At the GGA-PBEsol level, LaSb (space group P4/mmm) shows a lowest optical phonon at the zone centre (negative if imaginary) of 88.78 cm⁻¹.
At the MACE-MPA-0 (machine-learned potential) level, MgZr3P (space group Pm-3m) shows a lowest optical phonon at the zone centre (negative if imaginary) of 40.73 cm⁻¹.
At the PET-OMAD-S (machine-learned potential) level, Cd2Pb3SnS6 (space group P3m1) shows a lowest optical phonon at the zone centre (negative if imaginary) of 33.23 cm⁻¹.
At the PET-OMat-S (machine-learned potential) level, Ba4Sr3MgGe4 (space group Pm) shows a lowest optical phonon at the zone centre (negative if imaginary) of 46.77 cm⁻¹.